Calculated properties

Crystal	Space group	Method	Energy relative to the fcc structure [meV/atom]
Kr	Im3̄m	SevenNet-0+D3(BJ) (machine-learned potential)	6.27
Xe	P6₃/mmc	SCAN+rVV10	0.52